We ran r2SCAN+rVV10 on the cubic Cs₂SnCl₆(111)/GaSe(0001) [P6₃/mmc] interface and found that its work of separation is 0.22 J/m², its shortest distance across is 3.77 Å and its interface dipole is -0.09 eV.
We ran r2SCAN with HSE06 band edges on Er on GaN(000-1) (remark: this method failed its lab check; 4f levels left out) and found that its electron barrier is 0.64 eV and its hole barrier is 2.51 eV.
We ran r2SCAN+rVV10 with HSE06 band edges on fcc Pt(111) on top of hexagonal BN(0001) (remark: this method failed a lab check: a barrier's change between two metals on one substrate) and found that its electron barrier is 3.75 eV and its hole barrier is 1.77 eV.
When the Sr₀.₅Pb₀.₅HfO₃–SrZr₀.₅Hf₀.₅O₃ heterointerface, strained to SrZr₀.₅Hf₀.₅O₃ (001) is calculated with a dielectric-dependent hybrid + spin-orbit coupling, the hole barrier from the first layer into the second is 1.216 eV, the calculated first layer's gap is 4.270 eV and the calculated second layer's gap is 6.167 eV.
We ran r2SCAN+rVV10 with HSE06 band edges on a tetragonal TeO₂(101)/hexagonal BN(0001) heterostructure and found that its valence offset (film less substrate) is -0.18 eV and its conduction offset (film less substrate) is -1.58 eV.
When AlB2-type YSi₂(101̄0) on top of cubic In₂O₃(110) is calculated with r2SCAN+rVV10 with HSE06 band edges (remark: this method failed a lab check: a barrier's change between two metals on one substrate), the electron barrier is -0.44 eV and the hole barrier is 3.04 eV.
We ran r2SCAN+rVV10 on I41/a ZrGeO4(001) on P-3m1 La2O2S(0001) and found that its work of separation is 0.88 J/m², its shortest distance across is 1.96 Å and its interface dipole is 1.10 eV.
We ran r2SCAN+rVV10 on Pt₃Sn(111) on top of KCl(001) and found that its spacing is 2.63 Å.
We ran r2SCAN with HSE06 band edges on a VB/AlGaN₂(0001) Schottky junction (remark: this method failed its lab check) and found that its electron barrier is 1.36 eV and its hole barrier is 2.83 eV.
When W(110) on top of Si₂N₂O(110) is calculated with r2SCAN+rVV10, the spacing is 1.93 Å.
We ran r2SCAN+rVV10 with HSE06 band edges on Al₃Sc(111) on top of NaF(001) and found that its electron barrier is 2.89 eV.
When β-In0.25Ga1.75O3/β-AlIn0.25Ga0.75O3 on β-Ga2O3(001) is calculated with a dielectric-dependent hybrid + spin-orbit coupling, the electron barrier from the first layer into the second is 0.701 eV, the calculated first layer's gap is 4.863 eV and the calculated second layer's gap is 5.706 eV.